Calculated properties

| Crystal | Case | Functional | Remark | Result |
|---|---|---|---|---|
| fragmentation of adsorbed Al(C2H5)Br2 into AlBr2 and C2H5 adspecies on Al-terminated Al3Ti(110) | - | RPBE//rev-vdW-DF2 | this method puts whole depositions too far uphill | reaction energy (each species adsorbed separately) 0.14 eV |
| otherwise uncovered silicon (001) surface with 2×1 periodicity | reaction SnH2* → SnH* + H* (decomposition of an adsorbed fragment; the group's H moves to a surface Si atom that is two bonds from its site) bridging the two atoms of one dimer (Si and Si), 2.36 nm² cell | rev-vdW-DF2//r2SCAN+rVV10 | not checked against measurements; the path was followed in a higher electronic state | reaction energy -0.63 eV |
| H-covered Co(0001) (1 ML, fcc sites) | reaction HfCl4 → HfCl3* + Cl*, 0.84 nm² cell | RPBE//r2SCAN+rVV10 | not checked against measurements | reaction energy (from the separated reactants to the adsorbed products) 2.03 eV |
| decomposition CH3O* → CH3* + O* over Ni-terminated δ-Ni2Si(100), indexed with b < a < c | - | RPBE//rev-vdW-DF2 | not checked against measurements | reaction energy (each species adsorbed separately) -0.27 eV |
| amorphous HfO2 with 6.7 OH per 100 Å² of surface | reaction O-H* + Hf(MeCp)2Me(OMe) → O-Hf(MeCp)2Me* + MeOH (Hf(MeCp)2Me(OMe) = methoxo(methyl)bis(methylcyclopentadienyl)hafnium) at a full inhibitor layer of acetic acid (bound by AcOH + OH* → C2H3O2* + H2O; 6.7 per nm²), less one molecule per cell,, 1.19 nm² cell | ωB97M-V//r2SCAN+rVV10 | not checked against measurements; a surface atom is drawn up, over an unknown barrier; one patch of a glass that a learned potential made; other bonds change too | reaction energy (from the separated reactants to the separated products) 0.02 eV |
| the reaction Ru(acac)* → Ru* + acac* on Ru(10-11) | acac: acetylacetonate | r2SCAN+rVV10//rev-vdW-DF2 | this method puts whole depositions too far uphill; close to its periodic image, so may depend on the cell's size | reaction energy (each species adsorbed separately) -0.31 eV |
| cyclo[CH(O)CH2CHCHCHCH2CH2CH]* → cyclo[CH2CH2CHCHCH2CHCHCH]* + O* on Cu(111) | - | optB88-vdW//rev-vdW-DF2 | not checked against measurements | reaction energy (each species adsorbed separately) -0.20 eV |
| fragmentation of adsorbed Al(C2H5)(CH3O) into Al(CH3O) and C2H5 adspecies on Al-terminated Al3Ta(110) | - | RPBE//rev-vdW-DF2 | this method puts whole depositions too far uphill | reaction energy (each species adsorbed separately) 0.86 eV |
| bare Mo(110) | reaction Mo(C6H6)2 → C12H11Mo* + H* (by C-H scission) at a full inhibitor layer of bis(dimethylamino)dimethylsilane (bound by SiMe2(NMe2)2 → SiC6H17N2* + ½ H2; 2.0 per nm²), less one molecule per cell,, 1.54 nm² cell | r2SCAN+rVV10 | not checked against measurements; a structure isn't fully relaxed; the inhibitors move aside, over an unknown barrier | reaction energy (from the separated reactants to the adsorbed products) -3.05 eV |
| SiHN(CH3)2* → N(CH3)2* + SiH* on Si-terminated tetragonal MoSi2(112) | - | optB88-vdW//rev-vdW-DF2 | not checked against measurements; the surface itself rearranges | reaction energy (each species adsorbed separately) -0.02 eV |
| amorphous SiO2 with 4.1×10¹⁴ OH/cm² | reaction O-H* + O-SiH2(NHtBu)* → (O)2SiH2* + tBuNH2 (later ligand exchange; following O-H* + SiH2(NHtBu)2 → O-SiH2(NHtBu)* + tBuNH2; the grafted Si is bonded to one O of the surface), 1.45 nm² cell | rev-vdW-DF2//r2SCAN+rVV10 | not checked against measurements; may be largely strain; one patch of a glass that a learned potential made | reaction energy (to the separated products) 0.67 eV; reaction energy (to the adsorbed products, before desorption) 0.05 eV; desorption energy of the gaseous product 0.62 eV |
| NH3* + Cl* -> NH2* + HCl* on Co/Si-terminated CoSi2 (110) | - | RPBE//rev-vdW-DF2 | not checked against measurements | reaction energy (each species adsorbed separately) 0.85 eV |